Calculated properties

La3MgAl2O9 (space group P-3m1) by r2SCAN meta-GGA => La 5d PDOS at EF (states/eV/La atom) 0.043, La 4f PDOS at EF (states/eV/La atom) 0.035, Al 3p PDOS at EF (states/eV/Al atom) 0.006, O 2p PDOS at EF (states/eV/O atom) 0.66
Fe2Ni9Sn (space group P4/mmm) by r2SCAN meta-GGA => Fe 3d PDOS at EF (states/eV/Fe atom) 0.14, Ni 3d PDOS at EF (states/eV/Ni atom) 0.59, Sn 5s PDOS at EF (states/eV/Sn atom) 0.040, Sn 5p PDOS at EF (states/eV/Sn atom) 0.20
Sr2Mg4Sn3Bi (space group P-4m2) by r2SCAN meta-GGA => Sr 4d PDOS at EF (states/eV/Sr atom) 0.045, Sn 5s PDOS at EF (states/eV/Sn atom) 0.012, Sn 5p PDOS at EF (states/eV/Sn atom) 0.19, Bi 6s PDOS at EF (states/eV/Bi atom) 0.035, Bi 6p PDOS at EF (states/eV/Bi atom) 0.22
ScCuZn2 (space group Cmcm) by r2SCAN meta-GGA => Sc 3d PDOS at EF (states/eV/Sc atom) 1.04, Cu 3d PDOS at EF (states/eV/Cu atom) 0.067, Zn 3d PDOS at EF (states/eV/Zn atom) 0.011
Sr2CaLaSe4 (space group P2/m) by r²SCAN+rVV10 => Sr 4d PDOS at EF (states/eV/Sr atom) 0.31, Ca 3d PDOS at EF (states/eV/Ca atom) 0.21, La 5d PDOS at EF (states/eV/La atom) 0.92, La 4f PDOS at EF (states/eV/La atom) 0.12, Se 4p PDOS at EF (states/eV/Se atom) 0.033
SrMgGa (space group P4/nmm) by r2SCAN meta-GGA => Sr 4d PDOS at EF (states/eV/Sr atom) 0.48, Ga 4s PDOS at EF (states/eV/Ga atom) 0.023, Ga 4p PDOS at EF (states/eV/Ga atom) 1.01
niobium indium carbide MAX phase by r2SCAN meta-GGA => Nb 4d PDOS at EF (states/eV/Nb atom) 0.72, In 5s PDOS at EF (states/eV/In atom) 0.004, In 5p PDOS at EF (states/eV/In atom) 0.14, C 2p PDOS at EF (states/eV/C atom) 0.066
FePt6Al (space group P4/mmm) by r2SCAN meta-GGA => Fe 3d PDOS at EF (states/eV/Fe atom) 0.26, Pt 5d PDOS at EF (states/eV/Pt atom) 0.76, Al 3p PDOS at EF (states/eV/Al atom) 0.12